First-principles data

1. amorphous InGaZnO4 (cooled at 3 K/ps), O atom (bonded to 1 In, 1 Ga and 1 Zn at 1.85 to 2.07 Å), defect-free, quenched sample 3: HSE06 on r²SCAN geometries (remark: such values missed their lab check; a learned potential made the glass) ¹⁷O quadrupole coupling C_Q (eQV_zz/h) 5.42 MHz